LAK ΔSCF on r2SCAN geometries predicts that a hydroxyl's O at an O vacancy holding two H (charge +2) in amorphous In-Zn oxide (In:Zn = 1:5) (remark: a learned potential made the glass; some sites include a lasting rearrangement of the glass) has a 1σ scatter in ΔEB(O 1s) over 6 sites of 0.51 eV.

HSE06 on r2SCAN geometries gives a Ga atom (bonded to 4 O; 3.36 Å from the defect) at an O vacancy holding one H (charge -1; as H on metal; the missing O was bonded to 2 Ga and 1 Zn; nearest metals Ga at 1.4 Å, Ga at 2.0 Å, Zn at 2.0 Å, Ga at 3.3 Å and Ga at 3.5 Å) in amorphous Ga-Zn mixed oxide with a molar Ga-to-Zn ratio of 1:1 (remark: such values missed their lab check; a learned potential made the glass; metals trap two of the electrons; includes a lasting rearrangement of the glass) a ⁷¹Ga C_Q of 19.3 MHz.

HSE06+D3(BJ)//r2SCAN+rVV10 gives a cluster of 2 antimony atoms on an octahedrally coordinated (1T) SnS2 monolayer (unreacted with the surface) (remark: the same calculation in r2SCAN+rVV10 missed its lab check) a relative energy of the upright or heaped isomer with respect to the flat-lying isomer of 0.10 eV.

LDA gives wurtzite-type GaN with calcium substituted on 16.7% and zirconium on 16.7% of the cation sites ((0001) film at -2% biaxial strain, one quasi-random Ga32Ca8Zr8N48 cell) (remark: not checked against measurements) an ε11^S (static, ⊥ c) of 11.83 and an ε33^S (static) of 13.53.